Calculated properties

Ru(0001)-(2×2) with 0.25 ML of O in hcp sites, I atom (in HISi; bonded to Si, and to Ru of the surface) of reacted SiH2I2 (split into HISi (on O and Ru), H (on Ru) and I (on Ru)), θ = 0.99 nm⁻² / r2SCAN ΔSCF on r2SCAN+rVV10 geometries (remark: not checked against measurements; other products may be lower) / I 3d5/2 binding energy shift relative to I bonded to Si in gas-phase SiH₂I₂ (work function of the adsorbate-free surface added) -2.07 eV / ΔBE_initial(I 3d5/2) vs. I bonded to Si in SiH₂I₂(g), with Φ of the adsorbate-free surface added 0.62 eV / electronic relaxation part of the work-function-corrected iodine 3d5/2 XPS shift vs. I attached to Si in SiH₂I₂ vapour (Φ of the adsorbate-free surface added) -2.69 eV